Simulation summary

Calculations on a free-standing (100) film of 8 cation layers cut from tetragonal (P42/nmc) ZrO2 (indexed on a 3.6 × 3.6 × 5.2 Å cell, with 3 × (O replaced by 2 F) on each face per 37 Å² cell) with r²SCAN+rVV10 (remark: not checked against measurements; it may have no barrier to the lower form; only metastable; the k-mesh can miss a band edge) yield an ionisation energy I measured to the upper of the slab's two vacuum levels of 9.74 eV, an ionisation potential referenced to the lower of the two faces' vacuum levels of 9.62 eV, an E_EA on the high-vacuum-level side of the film of 5.36 eV, an electron affinity χ at the face with the lower vacuum level of 5.23 eV and a calculated energy gap (counting any surface states) of 4.39 eV.
With r²SCAN + a Boltzmann size-effect model, we obtain for MoPt in Pmma ((001) top surface, current along [010], single crystal with fully diffuse surfaces) (remark: not checked against measurements; its bulk resistivity comes from a calculation that missed its lab check) a 295 K resistivity of a square nanowire, 5 nm × 5 nm cross-section of 20.4 uOhm cm, a 295 K resistivity of a square nanowire, 10 nm × 10 nm cross-section of 17.3 uOhm cm and a 295 K resistivity of a square nanowire, 20 nm × 20 nm cross-section of 15.5 uOhm cm.
Calculations on a single nitrogen atom adsorbed on the clean β-Mo2N(001) surface (adsorbate density 0.69 nm^-2) with rev-vdW-DF2 (remark: the same calculation in r2SCAN+rVV10 missed its lab check; the surface is metastable, as it has a lower form) yield an adsorption energy (negative if bound) of -6.31 eV and an adsorption energy using one-half the total energy of free N2 as the zero of -1.15 eV.
With r²SCAN+rVV10, we obtain for GaMe3 adsorbed on θ-TaN(0001), with a full layer of NH in the places of the next N (coverage 1.12 per nm², intact) (remark: an idealized termination) a slab deformation energy of 0.03 eV, an adsorbate distortion energy of 0.03 eV, an interaction energy between the deformed adsorbate and the deformed surface of -0.68 eV and a nonlocal vdW term of the adsorption energy of -0.42 eV.
With RPBE on r²SCAN geometries, we obtain for glide on (111) with slip vector 1/6[11-2] in cubic PtCu3 in Pm-3m (interplanar spacing 2.13 Å at the slip plane) (remark: not checked against measurements) an unstable stacking-fault energy, relaxed only along the normal of 165 mJ/m² and a generalized stacking fault energy (GSFE) at the end of the slip path, relaxed only normal to the fault plane of 109 mJ/m².
With HSE06 (relaxed in HSE06), we obtain for the N_O defect in a-In-Ga-Zn-O with a cation ratio of In:Ga:Zn = 2:3:1 (site: O, original bond lengths: O–Ga 1.95 and 2.12 Å, O–In 2.13 and 2.30 Å) (remark: a learned potential made the glass; not checked against measurements, and a related check on crystals missed; one site in one model) an effective correlation energy U_eff of -0.45 eV.
Calculations on a shorted capacitor of wurtzite GaN (0001) between Si-ended CoSi2(111) electrodes (8 cation planes thick, fluorite-type CoSi2 strained to fit the film, abrupt single-domain model, planes counted from the interface that the polarization points away from) with r²SCAN+rVV10 (remark: not checked against measurements; an electrode reconstructed) yield a Bader charge averaged over the cations in cation plane 1 of 1.61 e, a Bader charge averaged over the cations in cation plane 2 of 1.62 e, a Bader charge averaged over the cations in cation plane 3 of 1.62 e, a Bader charge averaged over the cations in cation plane 4 of 1.62 e, a Bader charge averaged over the cations in cation plane 5 of 1.62 e and a Bader charge averaged over the cations in cation plane 6 of 1.62 e.
Calculations on the second transition state in the aqueous cleavage of the Si-H bond of Si(GeH3)2(SiH3)-H (a cluster model of SiGe) by F⁻ (3 further explicit waters, etchant at 1 mol/L, associative path; at this point: Si-H breaks and H transfer) with B3LYP-D4/C-PCM yield a r(Si–H_leaving) of 2.137 angstrom and an absolute value of the imaginary frequency of 224 1/cm.
Calculations on NiSi2(223) (structure: fluorite (C1), reconstruction: none, vicinal to: (111), terrace termination: full Si-Ni-Si layer, edge termination: third lowest in PBEsol energy at mid-range μ, least coordinated atom: Ni (CN 4), Si deficiency relative to bulk and terraces: 1 per period) with RPBE on rescaled PBEsol geometries (remark: not checked against measurements) yield a surface energy γ (chemical potentials midway between the pure elements' limits) of 1.06 J/m².
Calculations on the bcc Mo(110) / D513 Cu2Al3(11-20) junction (listed bottom to top, common cell with 11:2 surface unit cells, peak strain 2.3%, successive crystals' close-packed directions rotated 9°) with RPBE (remark: the same calculation in r2SCAN missed its lab check; an idealized interface; a lower structure may exist) yield a W_adh, Cu2Al3 on Mo of 2.87 J/m².
Calculations on an O atom (bonded to 1 In, 1 Ga and 1 Zn at 1.81 to 2.11 Å) in a-In–Ga–Zn–O with cation ratio In:Ga:Zn = 1:3:2 (sample 2, generated by quenching, no defect introduced) with LAK on r²SCAN geometries (remark: such values missed their lab check; a learned potential made the glass) yield a ¹⁷O quadrupole coupling constant (C_Q) of 2.59 MHz.
With DFT-r2SCAN, we obtain for interstitial O in TiAl3 in I4/mmm (most stable site, O next to 3 Al and 2 Ti) a ħω_min of the three O normal modes (frozen host) of 34 meV, an intermediate ħω of the three localized O modes in a rigid host lattice of 52 meV and a highest vibrational mode energy ħω of O (host atoms fixed) of 54 meV.
Calculations on a surface Rh atom (bonded to H and 9 Rh; level with the adsorbate-free surface's top heavy atom; one of 6 alike) beside reacted SiH4 (split into SiH (on Rh) and 3 × H (on Rh)) on bare (111)-oriented rhodium surface (1.01 nm⁻² coverage) with PBEsol ΔSCF on r²SCAN+rVV10 geometries (remark: its lab check passed, but had no case like this; other products may be lower) yield a binding energy of the Rh 3d5/2 photoemission line (zero at the Fermi level, calibrated using one measured line) of 306.82 eV and a rhodium 3d5/2 core-electron binding energy shift (ΔCEBE) from the same level in the substrate of -0.40 eV.
Calculations on the gas-phase reaction WF6 + Si(OCH3)(OSiH3)3 → W(CH3O)F5 + SiF(OSiH3)3 (second reactant: a molecular model of a methoxy group; surface modeled: silica) with ωB97M-V//ωB97X-D3(BJ) (remark: not checked against measurements) yield a ΔH_r(T = 298 K) of -48.9 kJ/mol, a reaction Gibbs energy Δ_rG at 100 °C and 1 bar of -54.0 kJ/mol, a reaction Gibbs energy Δ_rG at 200 °C and 1 bar of -55.5 kJ/mol, a reaction Gibbs energy Δ_rG at 300 °C and 1 bar of -57.0 kJ/mol and a reaction Gibbs energy Δ_rG at 400 °C and 1 bar of -58.5 kJ/mol.
Calculations on the N–Ar pair (neutral atoms, isolated) (ΔE = E_pair − ΣE_atom, lowest electronic state identified) with scalar-relativistic LDA (remark: not checked against measurements) yield an interaction energy at a separation of 1.4 Å of 3.818 eV, an interaction energy at a separation of 1.5 Å of 2.851 eV, an interaction energy at a separation of 1.6 Å of 2.324 eV, an interaction energy at a separation of 1.8 Å of 1.958 eV, an interaction energy at a separation of 2 Å of 1.021 eV and an interaction energy at a separation of 2.2 Å of 0.418 eV.
Calculations on TiCl4 on the diamond (100) (2×1) reconstructed surface with each dimer atom capped by one H (non-dissociative adsorption, θ = 0.99 nm⁻²) with HSE06-D3//r²SCAN+rVV10 (remark: not checked against measurements; the gap nearly closes, so it's sensitive to the cell and method) yield an adsorption energy (negative if bound) of -0.46 eV.
Calculations on a vacuum-separated HfO2 (100) slab containing 8 cation planes and constructed from the tetragonal structure (space group P42/nmc) (indexed in a 3.6 × 3.6 × 5.2 Å basis, double-sided NH3 adsorption, 3 per side per 37 Å² cell) with r²SCAN+rVV10 (remark: not checked against measurements; some molecules are loosely bound and turn easily; sensitive to the arrangement of H) yield an interlayer separation Δz between cation planes 1 and 2 (plane 1 on the higher-vacuum-level side) of 1.525 angstrom, an interlayer separation Δz between cation planes 2 and 3 (plane 1 on the higher-vacuum-level side) of 1.965 angstrom, an interlayer separation Δz between cation planes 3 and 4 (plane 1 on the higher-vacuum-level side) of 1.684 angstrom, an interlayer separation Δz between cation planes 4 and 5 (plane 1 on the higher-vacuum-level side) of 1.874 angstrom, an interlayer separation Δz between cation planes 5 and 6 (plane 1 on the higher-vacuum-level side) of 1.677 angstrom and an interlayer separation Δz between cation planes 6 and 7 (plane 1 on the higher-vacuum-level side) of 1.982 angstrom.
With HSE06 (relaxed in HSE06), we obtain for N on O's site in amorphous In-Ga oxide (In:Ga = 3:1) (remark: a learned potential made the glass; not checked against measurements, and a related check on crystals missed) a standard deviation over sites of the effective correlation energy U of 0.52 eV.
Calculations on Co/Si-terminated CoSi2(110) with one Co atom 3.8 Å below the surface replaced by Ni with r²SCAN+rVV10 on rescaled rev-vdW-DF2 geometries (remark: the same calculation in rev-vdW-DF2 missed its lab check on pure metals) yield a substitution energy (Ni taken from ferromagnetic solid Ni, Co returned to ferromagnetic solid Co) of -0.17 eV.
With DFT-r2SCAN, we obtain for As substituting for Si at the coincidence interface of tetragonal MoSi2(110) with Si-terminated 3C-SiC(111) (substituting on the most compressed Si site, one solute atom per 0.71 nm², matched at 4:9 surface cells, rotated by 0.1°, SiC strained by -2% and -2.3%) (remark: not checked against measurements; an idealized interface, with no sites tried inside the SiC) an energy change on moving the solute from a substitutional site in bulk MoSi2 to the segregation site of -0.38 eV.
With DD-RSH-CAM, we obtain for a substitutional tungsten impurity at the lithium site in ferroelectric TaLiO3 in R3c (remark: a further charge may be stable) a highest stable charge q of 5 e and a lower limit of the stable charge states of -1 e.
Calculations on an In atom (bonded to 6 O; to 5 O without the defect; 2.95 Å from the defect) at interstitial H (charge -1; as a hydroxyl; nearest metals Zn at 2.5 Å, In at 2.6 Å, In at 2.7 Å, Zn at 2.8 Å and In at 2.8 Å) in amorphous In-Zn oxide (In:Zn = 1:1) with HSE06 on r²SCAN geometries (remark: such values missed their lab check, which had only other elements; a learned potential made the glass; it may ionize in a larger cell; metals trap two of the electrons, and in HSE06 such forms are almost never as stable as charge +1; includes a lasting rearrangement of the glass) yield a C_Q (e²qQ/h) of ¹¹⁵In of -287 MHz.
With DFT-r2SCAN, we obtain for an O atom (bonded to 1 In and 3 Zn; 3.30 Å from the defect) at an O vacancy (charge 0; the missing O was bonded to 1 In and 3 Zn; nearest metals Zn at 1.7 Å, In at 1.9 Å, Zn at 2.1 Å, Zn at 2.4 Å and Zn at 3.2 Å) in amorphous In-Zn oxide (In:Zn = 1:3) (remark: such values missed their lab check; a learned potential made the glass; it may ionize in a larger cell) a ¹⁷O quadrupole coupling constant (C_Q) of -2.44 MHz and a quadrupolar asymmetry parameter η_Q of 0.39.
With PBEsol on HSE06 geometries, we obtain for a defect pair of a monovacancy and an arsenic substitutional in Si (charge 0, spin 1/2, about Cs symmetry, nucleus: Si with 4 Si at 2.34 to 2.38 Å, 5.91 Å from the atom with the most spin, mean of 2 alike) a net spin within the atom's Voronoi cell of 0.024 electrons.
With HSE06 (relaxed in HSE06), we obtain for (N2)_i in a-InGaZnO4 (270 K/ps quench) (next to a void, where at charge 0 it settles as molecular N2, both N atoms lacking metal bonds, Fermi level at the bottom of the conduction band, N2 gas as the reference state) (remark: a learned potential made the glass; not checked against measurements; without dispersion; one site in one model) a formation energy in charge state 0 of 1.11 eV.
Calculations on fcc Cu Σ5 (210)[001] symmetric tilt grain boundary with Ru segregant (solute concentration per unit boundary area: 1.17 nm⁻²) with RPBE (remark: the same calculation in r2SCAN missed its lab check) yield a lowest segregation energy E_seg,min with respect to the most stable solute site in bulk Cu (negative if bound) of 0.03 eV.
With harmonic transition-state theory on rev-vdW-DF2, we obtain for the WOF4* + SiI3* → WOF3* + SiFI3* step on the (112) surface of tetragonal WSi2 with Si termination (remark: this method missed its lab check on barriers; further bonds break past the saddle) a lg(k_f/s⁻¹) at 200 °C, site-normalised, unit coverages of 8.2, a lg(k_f/s⁻¹) at 300 °C, site-normalised, unit coverages of 9.0, a lg(k_f/s⁻¹) at 400 °C, site-normalised, unit coverages of 9.6 and a base-10 logarithm of the per-site reverse rate constant in s⁻¹ at 300 °C and unit coverages of 1.8.
With B2GP-PLYP-D3(BJ)//ωB97X-D3(BJ), we obtain for the gas-phase ion-pair formation e⁻ + MoCl2(NCMe) → MoCl2⁻ + MeCN⁺ + e⁻ (NCMe: acetonitrile) (remark: not checked against measurements) a thermochemical threshold E_th(0 K) of 11.56 eV.
With PBE0-D3(BJ)//ωB97X-D3(BJ), we obtain for the gas-phase dissociative electron attachment e⁻ + HfCl(OMe)3 → HfCl(OMe)2 + OCH3⁻ (remark: not checked against measurements) a thermochemical threshold E_th(0 K) of 3.58 eV.
Calculations on a sodium interstitial in ZnO with DFT-HSE06 (remark: a lower state may be missing; this method missed its lab check) yield a highest stable charge q of 1 e and a lower limit of the stable charge states of 0.00 e.
Calculations on the gas-phase dissociation MoCl3Br2⁺ → MoCl3Br⁺ + Br with ωB97M-V//ωB97X-D3(BJ) (remark: not checked against measurements; a ground state's spin is unsure) yield an energy change on dissociation at 0 K of 0.57 eV.
With r²SCAN+rVV10//rev-vdW-DF2, we obtain for the reaction O2* → 2 O* on Ir(111) precovered with 1.2 (MeCp) per nm² (lateral cell area: 1.61 nm²) (remark: the same calculation in rev-vdW-DF2 missed its lab check on clean surfaces' barriers; the clean surface's cell may differ in width) a transition-state energy relative to that on the clean surface, both referenced to the gas phase of -0.20 eV.